Computed values

At the r2SCAN+rVV10 level, the reaction O-H* + Hf(NMe2)4 → O-Hf(NMe2)3* + HNMe2 (Hf(NMe2)4 = tetrakis(dimethylamido)hafnium) at a full inhibitor layer of methanethiol (bound by MeSH + OH* → CH3S* + H2O; 3.3 per nm²), less one molecule per cell, on a-HfO₂ with an OH site density of 6.7 sites/nm² (in-plane cell area 1.19 nm²) (remark: not checked against measurements; one patch of a glass that a learned potential made) shows a TS energy relative to separated reactants of -1.21 eV, an Ea from the adsorbed state of 0.03 eV, an ETS(inhibited) − ETS(uninhibited), each at its best site of 0.84 eV, an energy of the adsorbed products relative to the separated reactants of -1.83 eV and an overall energy change of reaction from isolated reactants to isolated products of -1.72 eV.
According to r2SCAN+rVV10, a surface Ti atom (bonded to 5 N, and to C of the adsorbate; 0.1 Å below the adsorbate-free surface's top heavy atom) beside intact adsorbed GaEt3 on bare TiN (100) substrate (at a coverage of 0.86/nm²) has a Ti-N bond length (min) of 2.05 Å, a maximum Ti–N bond length of 2.18 Å and a surface–adsorbate Ti–C bond length of 2.72 Å.
At the RPBE on r2SCAN+rVV10 geometries level, one Y atom on free-standing pristine monolayer 1T-HfSe2 (remark: the same calculation in r2SCAN+rVV10 missed its lab check; may not be converged) shows an E_bind at the most favourable binding site, free-atom reference, positive when bound of 3.74 eV and an ETS − E_free atom for penetration through the sheet of -1.30 eV.
According to DLPNO-CCSD(T)/CBS//B3LYP-D4 plus ωB97M-V/SMD solvation, HF-mediated Si–Sn bond scission in the SiGeSn model cluster SiF₃-SnH₃ in water (with 3 extra explicit water molecules and 1 M etchant, via an associative route) (remark: this method missed its lab check) has a G(product complex) − G(separated reactants) at 25 °C of -74.4 kJ/mol.
According to LAK on r2SCAN geometries, an O vacancy (charge +1; the missing O was bonded to 2 In, 1 Ga and 1 Zn; nearest metals In at 2.1 Å, Zn at 2.3 Å, In at 2.6 Å, In at 3.2 Å and Ga at 3.2 Å) in amorphous multicomponent oxide with In, Ga and Zn cations in a mole ratio of 5:1:3 (remark: not checked against measurements; a learned potential made the glass; it may ionize in a larger cell; this form is never the stable one in HSE06) has a standard deviation of the complete electron paramagnetic resonance line shape from hyperfine coupling to indium, gallium and hydrogen nuclei of 425.2 mT, a standard deviation σ of the entire In, Ga and H hyperfine pattern in ESR after removing the nucleus with the largest contribution of 21.0 mT and a participation ratio P of the spin distribution (~170-atom cell, whole cell = 1) of 0.041.
According to HSE06 hybrid DFT, oxygen-vacancy–nitrogen complex near the interface of an amorphous SiO₂ film on amorphous InGaZnO₄ (at a depth of 1.2 Å in amorphous InGaZnO₄ from interface 2) (remark: one site in one model; one charge is only metastable; the glass itself may hold the carrier; includes a wider rearrangement of the stack; this method missed its lab check) has an Et − Ev (+3/+2), a-InGaZnO₄ of -0.06 eV.
According to rev-vdW-DF2, adsorbed TaBr on Si-terminated TaSi₂(10-12) has a d_min(Ta–Si), adsorbate Ta to surface Si of 2.55 Å, a nearest-neighbour distance from adsorbate Ta to surface Ta of 3.15 Å and a d_Ta–Br of the adsorbed species of 2.45 Å.
According to r2SCAN+rVV10, the reaction O-H* + SiH(NMe2)3 → O-SiH(NMe2)2* + HNMe2 (first ligand exchange) on amorphous SiO₂ surface bearing 4.1 OH groups per nm² (in-plane supercell area 1.45 nm²) (remark: one patch of a glass that a learned potential made; the saddle covers only a later part of the step) has a zero-point vibrational energy (ZPVE) correction to the barrier height, measured from the adsorbed state of 0.04 eV and a zero-point vibrational contribution to the energy of the activated complex, relative to the separated reactants of 0.08 eV.
At the r2SCAN+rVV10 level, a free-standing (110) film of 8 cation layers cut from cubic (fluorite, Fm-3m) CeO2 (with 2 × (O replaced by 2 F) on each face per 42 Å² cell) (remark: not checked against measurements) shows a Δd_1,2/d_bulk (cation layers counted from the surface, average of both surfaces) of 0.9 %, a Δd_2,3/d_bulk (cation layers counted from the surface, average of both surfaces) of -0.6 %, a Δd_3,4/d_bulk (cation layers counted from the surface, average of both surfaces) of 0.4 % and a Δd_4,5/d_bulk (cation layers counted from the surface, average of both surfaces) of -0.3 %.
According to r2SCAN meta-GGA, one H substituting for O in amorphous In-Sn-Zn oxide (In:Sn:Zn = 3:1:2) (-1 charge state, H–Zn and H–In bond lengths 1.59 and 2.04 Å, shortest H···O distance 2.50 Å) (remark: a learned potential made the glass; this method's wavenumbers just missed their lab check) has a frequency of the highest harmonic H mode of 1562 1/cm and a Bader charge of the hydrogen atom of -0.42 e.
According to rev-vdW-DF2, SiH₃Cl on the Ni/Si-terminated NiSi(111) surface at an initial Si adatom coverage of 2.6 nm⁻² (slab cell with a surface area of 1.16 nm²) has a d_Si–H of the adsorbed species of 1.49 Å and a d_Si–Cl of the adsorbed species of 2.08 Å.
According to HSE06-D3//r2SCAN+rVV10, CF₂ on NH₂/OH/NH-terminated amorphous Si₂N₂O (1.7/3.4/3.4 groups per nm²) (coverage 0.85 per nm², reacted: its C on 1 N and 1 Si, inserted into a surface bond, and in the surface 1 Si-N bond opened) (remark: not checked against measurements; one small patch, and a learned potential made the glass; the surface is metastable, as it has a lower form; other products may be lower) has a reactive adsorption energy from the gas (negative if exothermic) of -2.40 eV.
According to RPBE//rev-vdW-DF2, conversion of the ring species cyclo[CH₂CH₂CH₂CHCH]* to cyclo[CH₂CH₂CHCHCH]* with release of H* onto Ru(0001) has an activation energy from the adsorbed reactant of 0.42 eV and an ETS − E(gas-phase reactant) of 0.24 eV.
At the ωB97X-D3(BJ) level, the exit-channel complex of the gas-phase VOCl₃ + BH₃ → VH(O)Cl₂ + BH₂Cl ligand exchange (singlet state) shows a S − S(separated reactants) at 298 K and 1 bar of -147.6 J/(mol K), a bond length d_V–B of the additional bond between the two reacting species of 2.19 Å, a V–B Mayer BO (additional inter-reactant bond) of 0.49, a bond length d_V–H of the additional bond between the two reacting species of 1.79 Å, a V–H Mayer BO (additional inter-reactant bond) of 0.36 and a sum of Hirshfeld atomic charges Σq over the fragment from reactant 1 of 0.01 e.
At the r2SCAN meta-GGA level, RbAgF₃ (I4/mcm) (after r2SCAN structural relaxation) shows a resistivity–mean free path product for transport along a, constant-λ approximation of 43.1 ×10⁻¹⁶ Ω m², a ρ₀λ product along c (constant mean free path approximation) of 22.8 ×10⁻¹⁶ Ω m² and a product of bulk resistivity and electron mean free path ρ0λ (constant λ, conductivity averaged over directions) of 33.2 ×10⁻¹⁶ Ω m².
At the HSE06 hybrid DFT level, an N vacancy with added H near the interface of pseudomorphic Al0.25Ga0.75N on GaN(0001) (1.6 Å deep in GaN, interface 1, Ga-face (0001) GaN/Al₀.₂₅Ga₀.₇₅N) (remark: one site in one model; the passivant doesn't stay bonded at the defect; not checked against measurements) shows a passivation reaction energy relative to H₂ molecules, with the Fermi level at GaN midgap (negative if exothermic) of 0.13 eV.